Crystal; Space group; Case; Theory; Remark; Result
Ca3Ag2Zn; P4/mmm; (101) surface, 3.4 Å film; r2SCAN+SOC; doubtful; DOS near EF (about ±0.2 eV) 0.850 states/eV per atom
Nb₄InB₂P; P6̄m2; -; HSE06; -; DOS near EF (about ±0.2 eV) 0.179 states/eV per atom
Hf3Zr2Se10; C2/m; -; MACE-MPA-0+D3(BJ) (machine-learned potential); -; lowest zone-center optical phonon frequency (negative if imaginary) 35.95 cm^-1
Ag₂Al; P2₁/m; (010) face, 10.4-Å-thick slab; LDA; doubtful: it includes the strain energy of another functional's geometry; surface energy σ 1.2 J/m²